Computed values

When a slab model of the tetragonal HfO₂ (112) surface (P42/nmc, free-standing, 8 cation layers) (surface cell repeated 1 by 2, nothing adsorbed, indexed using cell edges of 3.6, 3.6 and 5.2 Å) is calculated with r2SCAN+rVV10 (remark: not checked against measurements; it may have no barrier to the lower form; only metastable), the effective coordination number (ECN) in cation layer 1 from the surface, top and bottom averaged is 5.2, the effective coordination number (ECN) in cation layer 2 from the surface, top and bottom averaged is 6.0, the effective coordination number (ECN) in cation layer 3 from the surface, top and bottom averaged is 7.0 and the effective coordination number (ECN) in cation layer 4 from the surface, top and bottom averaged is 6.5.

When a free-standing (010) film of 6 cation layers cut from polar orthorhombic (Pca21) ZrO2 (polar axis c, with 2 H2O taken up on each face per 27 Å² cell) is calculated with r2SCAN+rVV10 (remark: not checked against measurements), the effective coordination number (ECN) in cation layer 1 from the surface, top and bottom averaged is 6.7, the effective coordination number (ECN) in cation layer 2 from the surface, top and bottom averaged is 6.8 and the effective coordination number (ECN) in cation layer 3 from the surface, top and bottom averaged is 6.8.

We ran r2SCAN+rVV10 on a free-standing (0001) film of 6 cation layers cut from wurtzite (P63mc) ZnO (bare, faces named by its polarization as cut) (remark: not checked against measurements; the film left that phase as it relaxed, and what it became depends on the search) and found that its effective coordination number (ECoN) of cation layer 1 from the positive polar face is 3.1, its effective coordination number (ECoN) of cation layer 2 from the positive polar face is 3.2, its effective coordination number (ECoN) of cation layer 3 from the positive polar face is 3.2, its effective coordination number (ECoN) of cation layer 4 from the positive polar face is 3.2, its effective coordination number (ECoN) of cation layer 5 from the positive polar face is 3.2 and its effective coordination number (ECoN) of cation layer 6 from the positive polar face is 3.1.

When a vacuum-separated Hf₀.₅Zr₀.₅O₂ (1̄11) slab containing 5 cation layers and constructed from the monoclinic structure (space group P21/c) (clean slab, biaxial strain ε = +3%, Hf planes alternating with Zr planes) is calculated with r2SCAN+rVV10 (remark: not checked against measurements), the effective coordination number (ECN) in cation layer 1 from the surface, top and bottom averaged is 5.6, the effective coordination number (ECN) in cation layer 2 from the surface, top and bottom averaged is 6.6 and the effective coordination number (ECN) in cation layer 3 from the surface, top and bottom averaged is 6.5.

When a free-standing (0001) film of 5 cation layers cut from layered hexagonal (P63/mmc) GaN (indexed on a 3.3 × 3.3 × 4.7 Å cell, bare) is calculated with r2SCAN+rVV10 (remark: not checked against measurements), the effective coordination number (ECN) in cation layer 1 from the surface, top and bottom averaged is 3.4, the effective coordination number (ECN) in cation layer 2 from the surface, top and bottom averaged is 3.5 and the effective coordination number (ECN) in cation layer 3 from the surface, top and bottom averaged is 3.5.

We ran r2SCAN+rVV10 on a cubic AlN (100) slab model (rock salt, Fm-3m, 12 cation layers, no substrate) (before adsorption) (remark: not checked against measurements) and found that its effective coordination number (ECN) in cation layer 1 from the surface, top and bottom averaged is 5.0, its effective coordination number (ECN) in cation layer 2 from the surface, top and bottom averaged is 6.0, its effective coordination number (ECN) in cation layer 3 from the surface, top and bottom averaged is 6.0, its effective coordination number (ECN) in cation layer 4 from the surface, top and bottom averaged is 6.0, its effective coordination number (ECN) in cation layer 5 from the surface, top and bottom averaged is 6.0 and its effective coordination number (ECN) in cation layer 6 from the surface, top and bottom averaged is 6.0.